Simulation summary

1. In-Ga-Zn oxide (amorphous, 1:1:4 metal atomic ratio), Zn atom (bonded to 5 O; 3.52 Å from the defect) at an O vacancy with one H 4.2 Å away (charge -1; as H on metal; the missing O was bonded to 4 Zn; the metals nearest to the vacant site are Zn at 1.5 Å, Zn at 1.7 Å, In at 2.1 Å, Zn at 2.7 Å and Zn at 3.3 Å): r2SCAN (remark: such values missed their lab check; a learned potential made the glass; it may ionize in a larger cell; metals trap two of the electrons, and in HSE06 such forms are almost never as stable as charge +1) ⁶⁷Zn quadrupolar coupling constant C_Q -8.9 MHz, quadrupolar asymmetry 0.63
2. ZnTe:Li (F-43m, N_Li = 2.8×10²⁰ cm⁻³, 1.56% of Zn sites), without spin-orbit coupling, r2SCAN+rVV10 cell size and shape kept as before doping, periodically spaced neutral dopants: LAK on r²SCAN geometries (remark: the same calculation in HSE06 missed its lab check) calculated energy gap change of the dopant-free host with an equal number of holes in a homogeneous neutralizing background 0.001 eV, optical band gap widening (undoped host, same hole concentration, jellium background) 0.193 eV, optical effective mass of the undoped host with the same number of holes in a jellium background 0.518 m_e, unscreened Drude plasma frequency of the pure host with equivalent jellium-compensated hole doping 0.860 eV
3. In-Ga-Zn oxide (amorphous, 1:3:6 metal atomic ratio), O atom (bonded to 2 Ga and 1 Zn; 3.71 Å from the defect) at an O vacancy (charge +2; the missing O was bonded to 1 Ga and 3 Zn; nearest metals Zn at 2.2 Å, Ga at 2.3 Å, Zn at 2.5 Å, Zn at 2.6 Å and Ga at 3.1 Å): LAK on r²SCAN geometries (remark: such values missed their lab check; a learned potential made the glass; includes a lasting rearrangement of the glass) oxygen-17 quadrupolar coupling C_Q 5.27 MHz
4. hydroxylated α-Al2O3(0001) surface with 15.3 bridging OH groups per nm², Cl atom (in Cl2Sb; bonded to Sb; accepting an H bond from O; one of 2 alike) of the adsorbed product of the step O-H* + SbCl3 → O-SbCl2* + HCl, areal coverage of 0.73 per square nanometer: r²SCAN on r²SCAN+rVV10 geometries (remark: the product may have lower forms) ground-state QTAIM charge of Cl -0.63 e, range of initial-state Cl 2p3/2 core-level shifts among like atoms (max − min) 0.15 eV
5. the reaction IrCp(CO)2* → IrCp(CO)* + CO* on Ir(111) precovered with 3.7 NH per nm², 1.61 nm² cell: r²SCAN+rVV10//rev-vdW-DF2 (remark: the same calculation in rev-vdW-DF2 missed its lab check on clean surfaces' barriers; the layer has a lower arrangement that the search missed; the search may have missed a lower arrangement of the layer; it binds differently on the clean surface) change in transition-state energy from the clean surface, with both energies relative to the gas 0.82 eV
6. a shorted capacitor of polar (Pca21) HfO2 (001) between Pt(111) electrodes, 8 cation planes thick, fcc Pt strained to fit the film, abrupt single-domain model, polarization counted from cubic fluorite: self-consistent HSE06 on r²SCAN+rVV10 geometries (remark: not checked against measurements; the electrode is strained by up to 6.2%; an electrode reconstructed; a hybrid is unreliable in the metal) out-of-plane electric field in the film (negative when opposite to the polarization) 2.8 MV/cm
7. the gas-phase ion-pair formation e⁻ + Co(allyl)(CO)2 → Co(allyl)(CO)⁻ + CO⁺ + e⁻: CCSD(T)//ωB97X-D3(BJ) (remark: not checked against measurements; some of this molecule's thresholds have a large triples correction; spin-contaminated) thermodynamic threshold energy at 0 K 14.89 eV
8. Ta2N (space group P-31m), diffusion of interstitial C, in its stable configuration C displaces N and occupies its site, in the direction of fastest diffusion, which lies in the (001) plane: r²SCAN+rVV10 + harmonic transition-state theory on rescaled r²SCAN geometries and vibrations (remark: not checked against measurements; the lowest interstitial has a host atom off its site, which may take a high barrier to reach; in the undisturbed crystal it would dissolve less, bind to vacancies more strongly and perhaps move faster; reaching this path from the most stable site may cost more) log10 of the diffusion coefficient in m²/s at 100 °C -50.7, log10 of the diffusion coefficient in m²/s at 400 °C -31.3, log10 of the diffusion coefficient in m²/s at 800 °C -22.4, activation energy for diffusion from the Arrhenius slope at 400 °C 3.21 eV, log₁₀[D₀/(m² s⁻¹)] at 400 °C -7.3
9. water-solvated [Hf(C5H7NO4)(OH)2(H2O)2] complex, distorted pentagonal bipyramidal, singlet, ligand bound by 1 amine N and 2 carboxyl O; ligand, in any protonation state: L-glutamate: ωB97M-V/SMD//B3LYP-D4 with no outer waters Hf charge in Knizia's intrinsic atomic orbital scheme 1.69 e, intrinsic atomic orbital charge on the L-glutamate ligand -1.07 e, average H2O ligand charge (IAO) 0.17 e, mean IAO partial charge on the OH ligands -0.48 e, IAO charge on the most positive H 0.439 e
10. amorphous oxide of In and Ga in the atomic ratio 3:1, In atom (bonded to 5 O at 2.06 to 2.25 Å), no defects, quench #6: LAK on r²SCAN geometries (remark: such values missed their lab check, which had only other elements; a learned potential made the glass) ¹¹⁵In NQCC (C_Q) 226 MHz
11. amorphous SiO2 with 4.1 OH per nm², reaction O-H* + O-Mg(OH)* → (O)2Mg* + H2O (condensation; following O-H* + MgCp2 → O-Mg(C5H5)* + CpH and then O-Mg(C5H5)* + H2O → O-Mg(OH)* + CpH; the grafted Mg is bonded to one O and two OH of the surface), 1.45 nm² cell: HSE06-D3(BJ)//r²SCAN+rVV10 (remark: one patch of a glass that a learned potential made; the starting surface has a lower form) calculated band gap of the thin slab before the reaction step (surface states included) 6.56 eV, vacuum-aligned highest occupied eigenvalue of the initial slab -8.11 eV, vacuum-aligned lowest empty level of the slab before the surface reaction -1.56 eV, calculated thin-slab band gap including surface states at the transition state 6.92 eV, calculated band gap of the thin slab after the reaction step (surface states included, any gas-phase product removed) 6.72 eV, position of the slab's highest filled level on the vacuum scale following the reaction and release of any volatile product -8.50 eV
12. dissociation of adsorbed CH3CH2CH2C into adsorbed CH3CH2CHC and H on Si/Ti-terminated C54 TiSi2(131) (a < b < c setting): r²SCAN+rVV10//rev-vdW-DF2 (remark: not checked against measurements) reaction energy for separately adsorbed reactants and products 0.26 eV
13. In-Ga-Zn oxide (amorphous, 3:2:1 metal atomic ratio), Ga atom (bonded to 4 O; 3.36 Å from the defect) at interstitial H (charge -1; as H on metal; nearest metals Ga at 1.5 Å, In at 2.3 Å, Ga at 3.4 Å, Ga at 3.7 Å and Zn at 3.8 Å): LAK on r²SCAN geometries (remark: such values missed their lab check; a learned potential made the glass; usually not the lowest form at this charge; includes a lasting rearrangement of the glass; the sign means little, as η is near 1) ⁷¹Ga C_Q 22.5 MHz
14. product complex of the gas-phase protolysis Rh(CH2CHCHCH2)Cp + CH3OH → Rh(CH2CHCHCH2)(CH3O) + CpH, spin singlet: PBE0-D3(BJ)//ωB97X-D3(BJ) (remark: not checked against measurements) enthalpy change from the free reactants at 298 K 93.5 kJ mol⁻¹
15. one Hf atom on free-standing monolayer 1T-SnS2 with one S vacancy in the upper face: rev-vdW-DF2 on r²SCAN+rVV10 geometries (remark: not checked against measurements; may not be converged; the highest hop lies on one face, not in the crossing; a lower state that displaces an atom of the sheet isn't counted) trans-sheet penetration energy barrier measured from the deepest adsorption or binding site 2.79 eV
16. CdTe, Sn substituting for Cd: r²SCAN+rVV10 unpaired-electron count n_unp at a net charge of +2 0.0, unpaired-electron count n_unp at a net charge of +1 1, unpaired-electron count n_unp at a net charge of 0 0.0, on-site magnetic moment of Sn in the +1 charge state, integrated over the PAW sphere 0.14 μ_B